Computed values

formula	symmetry	case	functional	remark	result
the reaction ZnCl* + H* → Zn* + HCl* on Ru(0001)	-	-	RPBE//rev-vdW-DF2	the top lies below the separated reactants or products	E_act vs. separately adsorbed reactants 1.54 eV
isolated system of one neutral calcium atom and one neutral scandium atom	-	lowest electronic state found, unrestricted calculation	scalar-relativistic r2SCAN	-	2M_S at R = 1.1 Å 3; 2M_S at R = 1.2 Å 3; 2M_S at R = 1.3 Å 3; 2M_S at R = 1.4 Å 3; 2M_S at R = 1.5 Å 3; 2M_S at R = 1.6 Å 3
melt-quenched amorphous InGaZnO4 (quench rate 270 K/ps)	-	O atom (bonded to 1 In, 1 Ga and 1 Zn; 2.76 Å from the defect) at an O vacancy holding two H (charge 0; as two H on metals; the missing O was bonded to 2 In, 1 Ga and 1 Zn; nearest metals Ga at 1.8 Å, In at 2.2 Å, In at 2.3 Å, Zn at 2.3 Å and In at 3.6 Å)	HSE06 on r2SCAN geometries	such values missed their lab check; a learned potential made the glass	C_Q(¹⁷O) -2.68 MHz
adsorbate-free Ru(0001) compared to AlN(0001) with its top-layer Al atoms fully covered by NH2 and NH3 in a 3:1 ratio	-	initial uptake of tricarbonyl(trimethylenemethane)ruthenium after the inhibitor trimethoxy(propyl)silane (100 Pa; a full layer wherever it stays), P_prec = 10 Pa	transition-state theory on r2SCAN+rVV10 (no better than guessing on published processes)	this method missed its lab check on sticking probabilities; first steps on ideal surfaces, not a film's selectivity; this approach missed its lab check on selectivity; uptake on AlN may be too low; uptake on Ru(0001) may be too high	orders of magnitude by which uptake on Ru(0001) is faster than on AlN at 150 °C 13.4; orders of magnitude by which uptake on Ru(0001) is faster than on AlN at 250 °C 10.6; orders of magnitude by which uptake on Ru(0001) is faster than on AlN at 350 °C 8.7
isolated system of one neutral fluorine atom and one neutral gold atom	-	minimum-energy electronic state among those found	scalar-relativistic r2SCAN	-	highest occupied molecular orbital energy at a separation of 0.25 Å -4.80 eV; highest occupied molecular orbital energy at a separation of 0.3 Å -7.32 eV; highest occupied molecular orbital energy at a separation of 0.35 Å -7.40 eV; highest occupied molecular orbital energy at a separation of 0.4 Å -7.24 eV; highest occupied molecular orbital energy at a separation of 0.45 Å -7.03 eV; highest occupied molecular orbital energy at a separation of 0.5 Å -6.55 eV
isolated system of one neutral beryllium atom and one neutral yttrium atom	-	lowest-lying state found, central collision (b = 0), energy in the centre-of-mass frame	scalar-relativistic CCSD(T)	not checked against measurements	internuclear separation at closest approach for E = 1 eV 2.045 angstrom; internuclear separation at closest approach for E = 30 eV 1.066 angstrom; internuclear separation at closest approach for E = 100 eV 0.782 angstrom; internuclear separation at closest approach for E = 300 eV 0.544 angstrom; internuclear separation at closest approach for E = 1000 eV 0.3472 angstrom; internuclear separation at closest approach for E = 3000 eV 0.2035 angstrom
an O vacancy in a stack of monoclinic HfO2(010) between TiN(001) electrodes	-	6.9 Å from the electrode's outer plane at interface 2, in the monoclinic HfO2, at a site bonded to 4 Hf, 9.4×10¹³ per cm²	LAK	one site in one model	charge state q(E_F = E_F,electrode) 0.00 e; Bader electron transfer from the defect to the electrode -0.01
ordered In0.75Al0.25As	P-43m, cubic	point defect Cr(Al), chemically ordered alloy	r2SCAN+rVV10 with HSE06 band edges	this method missed its lab check on levels	zero-phonon line for electron capture in charge state +1 0.62 eV
(OH + H)/Ge(100)-(2×1) with one pair on every dimer and all pairs oriented alike along the row	-	band of the rock of CH3 bonded to N (the 3rd highest in wavenumber of 3 such; 6 modes per cell) at the reacting site after the step O-H* + Hf(NMe2)4 → O-Hf(NMe2)3* + HNMe2, 1.3 nm² surface cell	r2SCAN+rVV10	the product may have lower forms	lowest harmonic frequency in the band 1078 cm^-1; harmonic frequency ω of the band's highest-frequency mode 1115 cm^-1
Mo(PhEt)2 adsorbed on Mo(110) precovered with 1.1 PhEt per nm²	-	1.75 nm² cell, PhEt: ethylbenzene	rev-vdW-DF2	-	shortest C–Mo bond length between adsorbate and surface 2.25 angstrom; longest C-C bond length in the adsorbate 1.53 angstrom; longest intra-adsorbate Mo-C bond length 2.46 angstrom
ordered In0.125Al0.875N	Cm, monoclinic	point defect Nb(In), chemically ordered alloy	DD-RSH-CAM	a further charge may be stable	upper limit of the stable charge-state range 2 e; q_min (lowest stable charge state) 0.00 e
gas-phase reaction MoO2Br2 + Si(OH)2(OSiH3)2 → MoO(OSi(OH)(OSiH3)2)(OH)Br2	-	second reactant: a molecular model of a geminal silanol; surface modeled: silica	ωB97X-D3(BJ)	-	partial charge on the product's molybdenum atom (Hirshfeld scheme) 0.89 e
PF3 on Al-terminated RuAl(100) with 7.4 preadsorbed Al atoms per nm²	-	supercell area of 1.07 nm²	optB88-vdW//rev-vdW-DF2	the same calculation in rev-vdW-DF2 missed its lab check on clean surfaces	E_ad (negative = bound) -0.68 eV
monoclinic HfO2	P21/c, monoclinic	point defect Cu(Hf), charge -1, spin 1, about C1 symmetry, nucleus: Cu with 6 O at 1.92 to 2.31 Å, part of the defect and with the most spin	PBEsol on HSE06 geometries	transition-metal guests' couplings missed their lab check; the ground state is unsure; the orbital term is left out, and may be large	axial hyperfine parameter b of copper-63 (A∥ = a_iso + 2b) -12.3 MHz
amorphous InGaZnO_x (In/Ga/Zn molar ratio 1/3/2)	-	O atom (bonded to 2 Ga and 1 Zn at 1.82 to 2.00 Å) (the lower in coupling of 2 such), pristine, quenched model 7	LAK on r2SCAN geometries	such values missed their lab check; a learned potential made the glass	C_Q(¹⁷O) 5.05 MHz
interstitial chlorine in amorphous indium gallium zinc oxide (In:Ga:Zn = 2:1:1)	-	at a site where it rests at charge -1 as a chloride ion, with Cl bonded to Zn at 2.31 Å, In at 2.71 Å, In at 2.88 Å, In at 2.98 Å, Fermi level at the conduction band minimum, against ½Cl2	DD-PBE0	a learned potential made the glass; not checked against measurements; one site in one model	formation energy in charge state -1 -1.83 eV
Rh/Rh(111), single adatom at an A-type step with alternating Rh and Ta edge atoms	-	-	r2SCAN+rVV10	this method missed its lab check on metal adatoms; the slab's magnetism may be an artefact; the added element's arrangement is assumed	adatom adsorption energy at the lower step edge, referenced to the isolated atom (negative if bound) -5.839 eV
4H-SiC	-	point defect S(C), lowest-energy configuration for each charge state	HSE06	not checked against measurements	Ω_rel at q = 0 11.1 Å3; biaxial strain coefficient of the formation energy, (001) plane, tensile strain positive, charge state q = 0 -315 meV/%; lowest slope of formation energy vs. tensile strain among defect orientations, uniaxial stress along [100], charge 0 -139 meV/%; strain derivative of the defect formation energy for uniaxial stress along [100] (tensile strain positive), charge state 0, maximum over defect orientations -96 meV/%
RhSi	Pnma	B migration by the interstitial mechanism, at the highest saddle for diffusion in three dimensions, B next to 4 Rh and 3 Si, host Si displaced off the lattice sites	r2SCAN	-	d_min(B-Rh) 2.16 angstrom; d_min(B-Si) 2.18 angstrom; off-center displacement of B from the vacancy at the nearest ideal Si site 1.01 angstrom; site-to-site distance d for the B jump 2.64 angstrom
(2×1) reconstruction of clean Si(001)	-	band of the As-H stretch of AsH2 bonded to Si (the lower in wavenumber of 2 such; one mode per cell) at the reacting site after the step AsH3(g) → AsH2* + H* (at the two atoms of one dimer (bare Si and bare Ge)), 2.4 nm² surface cell	PBEsol	not checked against measurements; the product may have lower forms	per-cell infrared absorption intensity for light polarized normal to the surface 3.7 km/mol
rearranged form of amorphous SiO2 with F	-	one impact of a neutral 35 eV Ar atom, incident along the normal, aimed at a point 0.1 Å from the middle of the widest gap between the top atoms, on a line that passes 1.84 Å from F 0.5 Å below the top and 1.56 Å from O 1.2 Å below the top, slab at 0 K, depths below the host's highest atom, negative above it	r2SCAN molecular dynamics	one trajectory, not a mean; a learned potential made the glass	depth of the incident particle at 411.3 fs -1.62 angstrom
Ni2Si	Pnma, orthorhombic	point defect H(i), a further low-energy site, H surrounded by 3 Ni and 2 Si, offset 1.58 Å from the closest undisplaced Ni position	r2SCAN	-	d_min(H-Ni) 1.69 angstrom; d_min(H-Si) 1.83 angstrom
phosphosilicate glass with one P to eight Si (modelled as Si32P4O74)	-	one He atom, at one cell's bottleneck, in a ring of 6 Si and 6 O atoms, centred 2.11 Å from the nearest atom of the undisturbed glass, closest contact He to O 2.29 Å, at the transition state	r2SCAN+rVV10	the glass is a bond-switching model	atoms-in-molecules (AIM) charge on helium -0.02 e; maximum atomic displacement of the glass 0.22 angstrom; ΔE_strain of the amorphous host 0.07 eV
the gas-phase dissociative electron attachment e⁻ + CF3CH2I → CF3CHI⁻ + H	-	parent molecule: 1,1,1-trifluoro-2-iodoethane	CCSD(T)//ωB97X-D3(BJ)	not checked against measurements	thermochemical threshold at 0 K 2.23 eV